First-principles data

amorphous SiO2 with 4.1 OH per nm², reaction O-H* + Ru(tmm)(CO)3 → O-Ru(CO)3(tmm·H)* (Ru(tmm)(CO)3 = tricarbonyl(trimethylenemethane)ruthenium) at a full inhibitor layer of acetic acid (bound by AcOH + OH* → C2H3O2* + H2O; 3.4 per nm²), 1.45 nm² cell, gas at 10 Pa
functional: transition-state theory on ωB97M-V//r2SCAN+rVV10
remark: not checked against measurements; an unconfirmed saddle; one patch of a glass that a learned potential made; the slab has a lower form; with estimated vibrations
lg(k/s⁻¹) for the reaction starting from the adsorbed state, 250 °C: -4.7

bare Ru(0001), reaction [C4H11O3P]* + Ru(tmm)(CO)3 → [C4H11O3P]Ru(tmm)(CO)2* + CO (Ru(tmm)(CO)3 = tricarbonyl(trimethylenemethane)ruthenium) at a full inhibitor layer of butylphosphonic acid (bound by BuPO3H2 → PC4H10O3* + ½ H2; 5.7 per nm²), less one molecule per cell,, 1.57 nm² cell, gas at 10 Pa
functional: transition-state theory on optB88-vdW//r2SCAN+rVV10
remark: not checked against measurements; from a constrained structure, not a true saddle; the reference layer relaxed to a lower form; with estimated vibrations
lg(k/s⁻¹) for the reaction starting from the adsorbed state, 250 °C: -25.7

bare W(110), reaction MoO2Cl2 → MoO2Cl* + Cl* at a full inhibitor layer of 3-hexyne (bound by hexyne → C6H9* + ½ H2; 3.4 per nm²), less one molecule per cell,, 1.48 nm² cell, gas at 10 Pa
functional: transition-state theory on rev-vdW-DF2//r2SCAN+rVV10
remark: not checked against measurements; an unconfirmed saddle; with estimated vibrations
lg(k/s⁻¹) for the reaction starting from the adsorbed state, 400 °C: 10.3

amorphous Si3N4 with 4.3 NH2 and 4.3 NH per nm², reaction Mo(CO)6 → Mo(CO)5* + CO at a full inhibitor layer of butanoic acid (bound by nPrCOOH + NH2* → C4H7O2* + NH3; 4.3 per nm²), 1.16 nm² cell, gas at 10 Pa
functional: transition-state theory on optB88-vdW//r2SCAN+rVV10
remark: not checked against measurements; its edge-sharing tetrahedra may be unusually reactive; one patch of a glass that a learned potential made; the slab has a lower form; with estimated vibrations
lg(k/s⁻¹) for the reaction starting from the adsorbed state, 250 °C: -11.3

a-TiO<sub>2</sub> (4.1 OH/nm²), reaction C3H9Si* + H2O → C3H10OSi + H* at a full inhibitor layer of (dimethylamino)trimethylsilane (bound by SiMe3(NMe2) + H* → SiC3H9* + C2H7N; 3.4 per nm²), 10 Pa gas pressure, 1.46 nm² cell
functional: transition-state theory on ωB97M-V//r2SCAN+rVV10
remark: r2SCAN+rVV10 missed its lab check on layers' densities and losses; one patch of a glass that a learned potential made; with estimated vibrations
lg(k/s⁻¹) for the reaction starting from the adsorbed state, 250 °C: -0.8

a-Al<sub>2</sub>O<sub>3</sub> (7.2 OH/nm²), reaction O-H* + MoCp2H2 → O-MoH(C5H5)2* + H2 (MoCp2H2 = bis(cyclopentadienyl)dihydridomolybdenum), 10 Pa gas pressure, 1.11 nm² cell
functional: transition-state theory on optB88-vdW//r2SCAN+rVV10
remark: r2SCAN+rVV10 missed its lab check on sticking probabilities; one patch of a glass that a learned potential made; the slab has a lower form; with estimated vibrations
lg(k/s⁻¹) for the reaction starting from the adsorbed state, 250 °C: -9.3

a-HfO<sub>2</sub> (6.7 OH/nm²), reaction [C4H12NSi]* + Ru(tmm)(CO)3 → [C4H12NSi]Ru(tmm)(CO)2* + CO (Ru(tmm)(CO)3 = tricarbonyl(trimethylenemethane)ruthenium) at a full inhibitor layer of bis(dimethylamino)dimethylsilane (bound by SiMe2(NMe2)2 + H* → SiC4H12N* + C2H7N; 1.7 per nm²), less one molecule per cell,, 10 Pa gas pressure, 1.19 nm² cell
functional: transition-state theory on optB88-vdW//r2SCAN+rVV10
remark: not checked against measurements; an unconfirmed saddle; one patch of a glass that a learned potential made; with estimated vibrations
lg(k/s⁻¹) for the reaction starting from the adsorbed state, 250 °C: -10.6

clean (110) surface of molybdenum, reaction Mo(PhEt)2 → Mo(PhEt)* + PhEt* (Mo(PhEt)2 = bis(ethylbenzene)molybdenum) at a full inhibitor layer of bis(dimethylamino)dimethylsilane (bound by SiMe2(NMe2)2 → SiC6H17N2* + ½ H2; 2.0 per nm²), 10 Pa gas pressure, 1.54 nm² cell
functional: transition-state theory on rev-vdW-DF2//r2SCAN+rVV10
remark: not checked against measurements; a higher saddle may lie on the way; from a constrained structure, not a true saddle; the inhibitors move aside, over an unknown barrier; with estimated vibrations
lg(k/s⁻¹) for the reaction starting from the adsorbed state, 250 °C: -22.6

clean (111) surface of copper, reaction CoCp2 → Co(C5H5)* + C5H5* (CoCp2 = bis(cyclopentadienyl)cobalt) at a full inhibitor layer of aniline (bound by aniline → C6H6N* + ½ H2; 5.4 per nm²), 10 Pa gas pressure, 1.48 nm² cell
functional: transition-state theory on optB88-vdW//r2SCAN+rVV10
remark: not checked against measurements; a surface atom is drawn up, over an unknown barrier; from a constrained structure, not a true saddle; with estimated vibrations
lg(k/s⁻¹) for the reaction starting from the adsorbed state, 250 °C: -23.1